formula, symmetry, method, plasma frequency ω_p [eV], rms band velocity at the Fermi level [×10⁵ m/s], figure of merit ρ_0λ [×10⁻¹⁶ Ω m²], lowest free-carrier plasma energy [eV], highest plasma frequency ω_p in any direction [eV], resistivity scaling figure of merit ρλ for the best axis [×10⁻¹⁶ Ω m²]
Al1 Ba2 Pt2, R-3m, r2SCAN+rVV10, 3.40, 5.11, 23.7, 1.78, 3.97, 18.1
Ba2 Bi1 In1 Sb1, P2₁/m, r2SCAN+rVV10, 2.54, 7.33, 63.6, 0.66, 4.27, 23.9